DFT results

Task: estimate the r²SCAN+rVV10 result for a Bi2O2Se(103) [I4/mmm]/GeSb2Te4(0001) [R-3m] stack.
Answer: interface dipole 0.15 eV

Q: What does r²SCAN give for BaH2O14P4Si [P-1, no. 2] (at 600 kelvin)?
A: The median group velocity of heat-carrying phonons along the direction of lowest thermal conductivity is 2.0 km/s and the median τph (heat carriers, lowest-κ direction) is 2.8 ps.

Task: estimate the r²SCAN+U shifted to the HSE06 gap result for NaO10V4 [P-1, no. 2].
Answer: calculated excess of the optical onset over the energy gap 0.06 eV, direct optical absorption onset E_onset at 10 μm⁻¹ 1.90 eV, optical absorption coefficient for vertical transitions at a wavelength of 589 nm 3.2 per μm and limiting efficiency of a 0.5-micrometre-thick solar cell based on the direct absorption spectrum 17.0 %

Task: estimate the r²SCAN with HSE06 band edges result for Nb on Hf's site in HfSnSi2O7 [C2].
Answer: no-phonon line energy for hole trapping by the defect in charge state 0 2.27 eV, Franck–Condon relaxation energy on hole trapping by the 0 charge state 1.15 eV, average phonon energy ⟨ħω⟩ for hole trapping at a defect of charge 0 76 meV, classical NMP hole-capture barrier (initial charge state 0) 0.27 eV, luminescence peak if a centre of charge 0 captures a hole radiatively 1.12 eV and PL FWHM (300 K, hole capture, initial charge 0) 0.73 eV

Task: estimate the r²SCAN+rVV10 result for AgHgI3 [C2/m, no. 12].
Answer: principal EFG component Vzz at the Hg site -4.11 ×10²¹ V/m², (Vxx − Vyy)/Vzz at the Hg site 0.26, magnitude of CQ(Hg) 38.4 MHz and highest nuclear quadrupole resonance frequency of mercury 19.4 MHz

Task: estimate the r²SCAN+U result for EuYAgTe3 [Cmcm].
Answer: magnetic Curie temperature 2.5 K, T_MFA 3.5 K, asymptotic Curie temperature 3.5 K and bandwidth of the spin-wave dispersion 0.40 meV

Task: estimate the r²SCAN with HSE06 band edges result for a CuGa2 contact on Ga2AsSb(110) (remark: this method failed its lab check).
Answer: p-type Schottky barrier 0.16 eV

Q: What does r²SCAN give for ordered Ba0.25Sr0.25Ca0.5 [Cm, no. 8]?
A: The net spin moment is 0.0 μB/atom.

Q: What does r²SCAN with HSE06 band edges give for Mn on Mg's site in Cu2MgSiSeS3 [Cm] (in the growth that favours it most)?
A: The defect formation energy at mid-gap is -0.02 eV.

Q: What does r²SCAN+rVV10 give for a SrSe(100) [Fm-3m]/B4C(010) [Cm] stack?
A: The interface dipole is -2.00 eV.

Q: What does r²SCAN give for Y5ScAl3 [P-62m]?
A: The Fermi-level density of states is 0.61 per eV per atom.

Task: estimate the HSE06 result for F8NaNp2 [P-1, no. 2].
Answer: calculated band gap 0.1 eV

Task: estimate the r²SCAN+rVV10 result for Na3DyBi2Se6 [C2/m] (remark: 4f levels left out).
Answer: calculated band gap in the presence of spin-orbit coupling 1.51 eV and calculated direct gap Eg,dir with spin-orbit coupling included 1.76 eV

Task: estimate the DD-RSH-CAM result for a Tl self-interstitial (Tl(i)) in HfSe3Tl2 [P21/m, no. 11] (remark: further charges may be stable).
Answer: trap level Et − Ev (-1/+1) 0.87 eV and trap depth Ec − Et (-1/+1) 0.22 eV

Task: estimate the r²SCAN+U result for Cr3MnO24P6Te2 [P1, no. 1].
Answer: hole effective mass at 6° from [1−11] 15 m₀ and hole effective mass at 20° from [10−1] 26 m₀

Q: What does r²SCAN give for Ca2Ga4IrNi3 [P-4m2, no. 115]?
A: The principal EFG component Vzz at the Ir site is 15.6 ×10²¹ V/m² and the (Vxx − Vyy)/Vzz at the Ir site is 0.00.